Simulation summary

| Compound | System | Theory | Remark | Decadic logarithm of the reactive sticking coefficient at 300 °C in the absence of blocking by the layer |
|---|---|---|---|---|
| decomposition of surface-bound (CH3)3CNH2 to surface-bound CH3C(CH2)(CH3)NH2 and H on Rh(111) with 6.0 coadsorbed Cl atoms per nm² | slab area 1.01 × 10⁻¹⁴ cm² per cell | harmonic transition-state theory on rev-vdW-DF2 | this method missed its lab check on clean surfaces' barriers; the barrier may be too high, as the path starts above the reactants' lowest state; any barrier to entering the layer is left out; may be too fast, as any rise to the separated fragments isn't counted | -1.2 |